DFT results

Sr8MgIn2 [Immm] was studied in DFT-r2SCAN, where its stiffness coefficient c11 equals 36.1 GPa, its stiffness coefficient c12 equals 9.3 GPa, its stiffness coefficient c13 equals 14.2 GPa, its stiffness coefficient c22 equals 29.2 GPa, its stiffness coefficient c23 equals 12.9 GPa and its stiffness coefficient c33 equals 23.3 GPa.
Within DFT-r2SCAN, V12IrGa3 [Pmmm] is found to have a V 3d projected DOS at the Fermi level (states/eV per V atom) of 1.22, an Ir 5d projected DOS at the Fermi level (states/eV per Ir atom) of 0.20, a Ga 4s projected DOS at the Fermi level (states/eV per Ga atom) of 0.020 and a Ga 4p projected DOS at the Fermi level (states/eV per Ga atom) of 0.20.
trigonal Ti₃CrIn₂C₂ [P3m1, No. 156] was studied in DFT-r2SCAN, where its reflectance at 450 nm equals 47 %, its reflectance at 550 nm equals 52 %, its reflectance at 633 nm equals 53 % and its reflectance at 650 nm equals 52 %.
Within DFT-r2SCAN, hexagonal Zr₆MnIn₂ [P6̄2m, No. 189] is found to have a volume scaling exponent of the magnetic moment of 2.92 and a hydrostatic bulk modulus of 88.2 GPa.